Calculated properties

Task: estimate the DFT (r2SCAN) result for an In atom (bonded to 6 O; to 5 O without the defect; 2.49 Å from the defect) at an O vacancy (charge +2; the missing O was bonded to 2 In and 2 Ga; nearest metals Ga at 2.0 Å, Ga at 2.3 Å, In at 2.5 Å, In at 2.5 Å and Ga at 3.0 Å) in melt-quenched amorphous InGaZnO4 (quench rate 3 K/ps) (remark: not checked against measurements; a learned potential made the glass; without the cell's charged background, about 0.2 eV higher per unit of positive charge; with the core hole its sign may differ).
Answer: In 1s binding energy shift in the initial-state approximation, relative to the In mean in the pristine film 0.21 eV and defect-induced initial-state shift in the In 1s binding energy of the same atom 0.48 eV

Task: estimate the DFT (r2SCAN) result for an In atom (bonded to 6 O; 3.48 Å from the defect) at interstitial H (charge -1; as a hydroxyl; nearest metals Zn at 2.6 Å, In at 2.6 Å, In at 2.7 Å, Ga at 2.8 Å and Ga at 3.1 Å) in a-In–Ga–Zn–O with cation ratio In:Ga:Zn = 4:2:3 (remark: not checked against measurements; a learned potential made the glass; it may ionize in a larger cell; metals trap two of the electrons, and in HSE06 such forms are almost never as stable as charge +1; without the cell's charged background, about 0.2 eV higher per unit of positive charge; with the core hole its sign may differ).
Answer: In 1s binding energy shift in the initial-state approximation, relative to the In mean in the pristine film -0.10 eV and defect-induced initial-state shift in the In 1s binding energy of the same atom -0.03 eV

Task: estimate the DFT (r2SCAN) result for an In atom (bonded to 6 O; 3.82 Å from the defect) at an O vacancy (charge 0; the missing O was bonded to 4 In; nearest metals In at 1.9 Å, In at 2.1 Å, In at 2.3 Å, In at 2.3 Å and In at 3.4 Å) in a-In–Ga–Zn–O with cation ratio In:Ga:Zn = 10:1:1 (remark: not checked against measurements; a learned potential made the glass; with the core hole its sign may differ).
Answer: In 1s binding energy shift in the initial-state approximation, relative to the In mean in the pristine film -0.57 eV and defect-induced initial-state shift in the In 1s binding energy of the same atom -0.02 eV

Task: estimate the DFT (r2SCAN) result for an In atom (with a share of the trapped electrons; neighbours O at 2.09, 2.12 and 2.15 Å; nearest metal Zn at 2.65 Å; 2.56 Å from the defect) at interstitial H (charge -1; as a hydroxyl; nearest metals In at 2.5 Å, In at 2.6 Å, Zn at 2.6 Å, Zn at 2.8 Å and In at 2.9 Å) in a-In–Ga–Zn–O with cation ratio In:Ga:Zn = 1:1:2 (remark: not checked against measurements; a learned potential made the glass; metals trap two of the electrons, and in HSE06 such forms are almost never as stable as charge +1; without the cell's charged background, about 0.2 eV higher per unit of positive charge; with the core hole its sign may differ).
Answer: In 1s binding energy shift in the initial-state approximation, relative to the In mean in the pristine film 0.03 eV and defect-induced initial-state shift in the In 1s binding energy of the same atom 0.14 eV

Q: What does DFT (r2SCAN) give for an In atom (bonded to 6 O; 2.79 Å from the defect) at interstitial H (charge -1; as H on metal; nearest metals Zn at 1.6 Å, Zn at 1.7 Å, In at 2.7 Å, Zn at 2.7 Å and In at 2.8 Å) in amorphous indium zinc oxide with an atomic In:Zn ratio of 1:3 (remark: not checked against measurements; a learned potential made the glass; usually not the lowest form at this charge; without the cell's charged background, about 0.2 eV higher per unit of positive charge; with the core hole its sign may differ)?
A: The In 1s binding energy shift in the initial-state approximation, relative to the In mean in the pristine film is 0.06 eV and the defect-induced initial-state shift in the In 1s binding energy of the same atom is 0.20 eV.

Q: What does DFT (r2SCAN) give for an In atom (neighbours O at 2.05, 2.05, 2.22, 2.27 and 2.27 Å; nearest metal Ga at 3.02 Å) in amorphous indium gallium oxide with an atomic In:Ga ratio of 1:2 (defect-free, quenched sample 2) (remark: not checked against measurements; a learned potential made the glass)?
A: The In 1s binding energy shift in the initial-state approximation, relative to the In mean in the pristine film is 0.15 eV.

Q: What does DFT (r2SCAN) give for an In atom (bonded to 5 O; 3.19 Å from the defect) at interstitial H (charge -1; as H on metal; nearest metals In at 1.9 Å, In at 2.0 Å, In at 2.9 Å, In at 3.0 Å and In at 3.2 Å) in amorphous In2O3 (remark: not checked against measurements; a learned potential made the glass; usually not the lowest form at this charge; without the cell's charged background, about 0.2 eV higher per unit of positive charge; with the core hole its sign may differ)?
A: The In 1s binding energy shift in the initial-state approximation, relative to the In mean in the pristine film is -0.12 eV and the defect-induced initial-state shift in the In 1s binding energy of the same atom is 0.12 eV.

Q: What does DFT (r2SCAN) give for an In atom (with a share of the trapped electrons; neighbours O at 2.11, 2.23, 2.27 and 2.32 Å; nearest metal Zn at 2.53 Å; 2.53 Å from the defect) at interstitial H (charge -1; as a hydroxyl; nearest metals Zn at 2.3 Å, In at 2.5 Å, In at 2.6 Å, In at 2.6 Å and In at 2.8 Å) in a-In–Ga–Zn–O with cation ratio In:Ga:Zn = 4:1:1 (remark: not checked against measurements; a learned potential made the glass; it may ionize in a larger cell; metals trap two of the electrons, and in HSE06 such forms are almost never as stable as charge +1; without the cell's charged background, about 0.2 eV higher per unit of positive charge; with the core hole its sign may differ)?
A: The In 1s binding energy shift in the initial-state approximation, relative to the In mean in the pristine film is 0.16 eV and the defect-induced initial-state shift in the In 1s binding energy of the same atom is -0.47 eV.